First-principles data

formula; space group; system; theory; V/N [Å3/atom]
Ni1 V1; P4/mmm, No. 123; +1% uniaxial deformation along [001]; MEAM (force field); 12.4
Ag2 Pt3 Ti1; Cmmm, No. 65; -; DFT-r2SCAN; 15.7
Cd6ZnS3Te4; R3m; -; Stillinger-Weber (force field); 29.0
As2 Ga1 In3 N1 P1; Cm, No. 8; -; DFT-PBEsol; 22.4